* rhombohedral La$_3$AsSe$_3$ (R3c, no. 161): r2SCAN+rVV10 density 6.47 g/cm^3, E$_{hull}$ (compound itself excluded from the hull) -25 meV atom⁻¹, atomisation energy per atom 5.64 eV/atom
* Ni3Pt2 (P-1), (101) surface: r²SCAN E$_{surf}$ 1.8 J/m2
* monoclinic Y$_4$Mg$_3$Si$_2$ (P2/m, no. 10): r²SCAN atomic volume 25 Å3/atom
* La12CrMo11N36 (P1): r²SCAN magnetization M 0.0 μ_B/atom
* monoclinic LiVO$_2$ (C2/m, no. 12): r2SCAN+U shear modulus 82 GPa, Young's modulus (Y) 203 GPa
* trigonal Cs$_2$Ag (01$\bar{1}$3) (P$\bar{3}$m1, no. 164): r2SCAN+rVV10 E$_{surf}$ 0.1 J/m2
* ScCoGa (Pnma), (010) surface: r²SCAN E$_{surf}$ 1.6 J/m2
* monoclinic NaAg$_3$Th$_2$O$_6$ (100) (C2/m, no. 12): r²SCAN ionization potential (IP) 4.9 eV